| crystal | symmetry | functional | result | experiment |
|---|---|---|---|---|
| TlHg6Se4Br5 | I4/m, #87 | HSE06 | theoretical minimum direct band gap 2.78 eV; theoretical band gap with SOC 2.56 eV; theoretical smallest same-k valence-to-conduction gap with SOC 2.73 eV | - |
| Cs2Sr2PuO6 | C2/m, #12 | HSE06 | theoretical minimum direct band gap 2.71 eV | - |
| Rb5PtO2Se | P4/mmm, #123 | r²SCAN+rVV10 | theoretical minimum direct band gap 0.33 eV; theoretical band gap with SOC 0.30 eV | - |
| AcVOSe2 | C2/m, #12 | HSE06 | theoretical minimum direct band gap 1.18 eV | - |
| BiCrS3 | P21/m, #11 | HSE06 | theoretical minimum direct band gap 1.17 eV; theoretical band gap with SOC 1.02 eV | - |
| C7H9BO3 | P21/c | r²SCAN+rVV10 | theoretical minimum direct band gap 3.83 eV | - |
| BaZrV2O8 | C2/m | HSE06 | theoretical minimum direct band gap 4.62 eV; theoretical band gap with SOC 4.55 eV | - |
| Cs3AuH4 | Imm2, #44 | HSE06 | theoretical minimum direct band gap 2.74 eV; theoretical band gap with SOC 2.49 eV; theoretical smallest same-k valence-to-conduction gap with SOC 2.71 eV | - |
| GaV4Te4Se4 | F-43m, #216 | HSE06 | theoretical minimum direct band gap 1.21 eV | - |
| GeSi | Pmma | HSE06 | theoretical minimum direct band gap 1.14 eV; theoretical band gap with SOC 0.86 eV | Si0.5Ge0.5 (alloy, amorphous): optical gap = 1.45 eV (film, hydrogenated a-Si,Ge:H, about 50 at.% Ge, glow discharge, Tauc plot) |
| cubic spinel Zn2GeO4 | Fd-3m | HSE06 | theoretical minimum direct band gap 3.47 eV; theoretical band gap with SOC 3.46 eV | Zn2GeO4 (R-3): band gap = 4.68 eV |
| RbLiPbBr4 | P21/m, #11 | HSE06 | theoretical minimum direct band gap 4.38 eV; theoretical band gap with SOC 3.65 eV; theoretical smallest same-k valence-to-conduction gap with SOC 3.71 eV | - |
| FeF4 (iron tetrafluoride) | P212121, #19 | HSE06 | theoretical minimum direct band gap 3.17 eV | - |
| Ca2MnO3 | P-3m1 | HSE06 | theoretical minimum direct band gap 4.37 eV | - |
| PbCrPuO6 | P-31c | r²SCAN+U | theoretical minimum direct band gap 0.89 eV; theoretical band gap with SOC 0.75 eV | - |
| NaBaPO4 | P3m1 | HSE06 | theoretical minimum direct band gap 6.49 eV; theoretical band gap with SOC 6.50 eV | - |